DFT results

* m-ZrO$_2$, Zr-site Mg paired with Zr-site Sr: r2SCAN (remark: the host may rearrange around Mg_Zr–Sr_Zr(-2)) metastable transition level above valence band (-1/-2) 0.44 eV, metastable transition level above valence band (-2/-3) 1.41 eV
* sapphire (Al$_2$O$_3$), Al-site Y paired with interstitial H: HSE06 metastable transition level above valence band (0/-1) 4.15 eV, metastable transition level below conduction band (0/-1) 3.96 eV
* monoclinic HfO2 (P21/c), N on O's site next to interstitial Li: HSE06 (remark: some electrons of N_O–Li_i(-2) may be the host's own) metastable transition level above valence band (-1/-2) 5.61 eV, metastable transition level below conduction band (-1/-2) 0.08 eV
* zinc-blende GaSb, vacancy on the Sb sublattice paired with interstitial H: HSE06 (remark: v_Sb–H_i can rearrange into a lower defect) metastable transition level above valence band (+2/+1) 0.41 eV, metastable transition level below conduction band (+2/+1) 0.35 eV, metastable transition level above valence band (+1/0) 0.07 eV, metastable transition level below conduction band (+1/0) 0.69 eV
* zinc-blende CdTe (F-43m), Cl on Te's site next to Ga on Cd's site: HSE06 metastable transition level above valence band (+2/+1) 1.14 eV, metastable transition level below conduction band (+2/+1) 0.38 eV, metastable transition level above valence band (+1/0) 0.83 eV, metastable transition level below conduction band (+1/0) 0.68 eV
* α-quartz SiO2 (P3221), S on O's site next to interstitial Li: r2SCAN (remark: S_O–Li_i(+1) is lower with its parts further apart; the host may rearrange around S_O–Li_i(0)) metastable transition level above valence band (+1/0) 5.87 eV
* wurtzite GaN, Ga-site Sc paired with the Ga self-interstitial: HSE06 (remark: Sc_Ga–Ga_i(+1) has rearranged away from the named sites) metastable transition level above valence band (+2/+1) 2.38 eV, metastable transition level below conduction band (+2/+1) 0.82 eV
* α-quartz GeO2 (P3121), F on O's site next to Hf on Ge's site: r2SCAN metastable transition level above valence band (+1/0) 3.80 eV